Computed values

second transition state in the aqueous cleavage of the Ge-Ge bond of GeH(GeH3)(OH)-GeH3 (a cluster model of germanium) by water (helped by NH3), 3 further explicit waters, etchant at 1 mol/L, associative path; at this point: Ge-Ge breaks; ωB97M-V/SMD//B3LYP-D4; Ge(central)–Ge(leaving) Wiberg index: 0.26; IAO charge on the central Ge atom: 0.93 e; IAO atomic charge on the departing Ge atom: -0.33 e
the first transition state in the aqueous cleavage of the Ge-Ge bond of Ge(OGeH3)3-GeH3 (a cluster model of germanium under its native oxide) by F⁻, 3 further explicit waters, etchant at 1 mol/L, associative path; at this point: Ge-F forms; ωB97M-V/SMD//B3LYP-D4; Ge(central)–Ge(leaving) Wiberg index: 0.91; IAO charge on the central Ge atom: 1.30 e; IAO atomic charge on the departing Ge atom: 0.29 e; forming-bond Ge–F Wiberg index: 0.15